Simulation summary

With DD-r2SCAN, we obtain for Be on Si's site next to interstitial F in 4H-SiC in P63mc (in its lowest form at each charge) (remark: the pair may not be bound; not checked against measurements) a relaxation volume in charge state -3 with the Fermi level at the valence band maximum of 9.4 Å³, a V_rel (q = -3, EF = CBM) of 8.0 Å³, a linear strain dependence of the formation energy under in-plane biaxial tension on (001), defect charge -3, Fermi level pinned at the valence band edge of -159 meV/%, a strain derivative of the defect formation energy for uniaxial stress along [100] (tensile strain positive), charge state -3, EF at the VBM, minimum over defect orientations of -79 meV/% and a max ∂E_form/∂ε for [100] uniaxial stress, tension positive, maximum taken over orientations, charge state q = -3, εF = VBM of -55 meV/%. With binary-encounter-Bethe (BEB) theory on G0W0 levels//ωB97X-D3(BJ), we obtain for gaseous PH2Et (name: ethylphosphine) (remark: this method missed its lab check) a maximum of the total ionization cross section σ_ion(E) for electron collisions of 10.7 Å². With hybrid DFT (HSE06), we obtain for Fe on Mg's site in MgO in Fm-3m (net spin 4 μB at charge 0 and 3 μB at charge -1) a transition level ε(0/−1) measured from the VBM of 6.00 eV and a transition level ε(0/−1) measured down from the CBM of 0.54 eV. With hybrid DFT (HSE06), we obtain for Mn interstitial migration in sapphire (aluminium oxide) (path: the lowest for long-range travel within one plane, charge +1) (remark: a change of spin could lower the barrier; a rival form or path lies close; the supercell may bias an open shell's anisotropy; not checked against measurements) a lowest principal component of the activation elastic dipole tensor, transition state minus the orientation average of the ground state (positive if the crystal expands) of 5.9 eV, an intermediate principal value of the saddle-point elastic dipole tensor relative to the orientation-averaged ground state (positive = expansive) of 16.1 eV and a max. principal value of the migration dipole tensor, transition state minus orientational average of the ground state (> 0 for expansion) of 21.6 eV. With DFT (r2SCAN), we obtain for a Ga atom (bonded to 5 O; 1.63 Å from the defect) at an O vacancy (charge +2; the missing O was bonded to 3 Ga; nearest metals Ga at 1.6 Å, Ga at 2.1 Å, Ga at 2.7 Å, Ga at 2.7 Å and In at 3.2 Å) in a-InGaZnO₄ (cooling rate 3 K/ps) (remark: not checked against measurements; a learned potential made the glass; includes a lasting rearrangement of the glass; without the cell's charged background, about 0.2 eV higher per unit of positive charge; with the core hole its sign may differ) an initial-state contribution to the Ga 1s binding energy shift from the average over Ga atoms in the defect-free film of 0.46 eV and a Ga 1s binding energy shift without final-state effects, relative to the same atom in the absence of the defect of 0.14 eV. With DFT (r2SCAN), we obtain for a Ga atom (bonded to 4 O; 3.43 Å from the defect) at interstitial H (charge -1; as a hydroxyl; nearest metals Zn at 2.2 Å, Zn at 2.3 Å, Zn at 2.4 Å, Zn at 2.5 Å and Zn at 2.8 Å) in amorphous gallium-zinc oxide (1:1 Ga:Zn) (remark: not checked against measurements; a learned potential made the glass; metals trap two of the electrons; includes a lasting rearrangement of the glass; without the cell's charged background, about 0.2 eV higher per unit of positive charge; with the core hole its sign may differ) an initial-state contribution to the Ga 1s binding energy shift from the average over Ga atoms in the defect-free film of -0.30 eV and a Ga 1s binding energy shift without final-state effects, relative to the same atom in the absence of the defect of -0.17 eV. Calculations on N(O) in cubic yttrium(III) oxide (charge +2, C1 symmetry, local vibrational mode: the only one, mainly a stretch of O-N) with HSE06 at r2SCAN's lattice (remark: its lab check passed, but had no case like this) yield a harmonic vibrational frequency of 1095 cm⁻¹. Calculations on a Ga atom (bonded to 5 O; 2.43 Å from the defect) at interstitial H (charge +1; as a hydroxyl; nearest metals Ga at 2.4 Å, Ga at 2.4 Å, Ga at 2.4 Å, Ga at 2.5 Å and Ga at 2.9 Å) in amorphous gallium-zinc oxide (5:1 Ga:Zn) with DFT (r2SCAN) (remark: not checked against measurements; a learned potential made the glass; without the cell's charged background, about 0.2 eV higher per unit of positive charge; with the core hole its sign may differ) yield an initial-state contribution to the Ga 1s binding energy shift from the average over Ga atoms in the defect-free film of 0.25 eV and a Ga 1s binding energy shift without final-state effects, relative to the same atom in the absence of the defect of 0.25 eV. With HSE06 ΔSCF on r2SCAN+rVV10 geometries, we obtain for a Hf atom (in C11H13Hf; bonded to 11 C, and to F of the surface) of reacted HfCp2Me2 (split into C11H13FHf (with F from the slab, with no bond to the surface) and CH3 (on Si)) on β-Si3N4(0001) with 6.0 F and 6.0 NH per nm² (coverage 0.67 per nm²) (remark: not checked against measurements; other products may be lower; less sure for a transition metal in a compound) a core-level Hf 4f7/2 binding-energy shift (relative to Hf bonded to 12 C in gaseous HfCp2Me2) of 0.53 eV. Calculations on an O atom (bonded to 2 Ga and 1 Zn; 3.08 Å from the defect) at an O vacancy holding one H (charge -1; as H on metal; the missing O was bonded to 1 Ga and 2 Zn; nearest metals Zn at 1.5 Å, Ga at 1.6 Å, Zn at 1.9 Å, Ga at 3.2 Å and Zn at 3.2 Å) in amorphous Ga-Zn oxide (Ga:Zn = 1:2) with LAK on r2SCAN geometries (remark: such values missed their lab check; a learned potential made the glass; metals trap two of the electrons, and in HSE06 such forms are almost never as stable as charge +1) yield an oxygen-17 quadrupolar coupling C_Q of 4.26 MHz. Calculations on the reaction CH3CCHCCH* → CH2CCHCCH* + H* on Al-terminated NiAl(100) with r2SCAN+rVV10//rev-vdW-DF2 (remark: not checked against measurements) yield an energy of reaction with all species adsorbed separately of -0.12 eV. Calculations on a •Si≡Si_3 centre near the interface of Si(001)/SiO₂/HfO₂ (0.6 Å into the Si from interface 4, the lower (001) face of Si against SiO2, total charge 0, reaction: Si• + HF → Si-F + H) with hybrid DFT (HSE06) (remark: one path at one site in one model; not checked against measurements) yield a reaction energy ΔEr with non-interacting reactants and non-interacting products of 0.62 eV.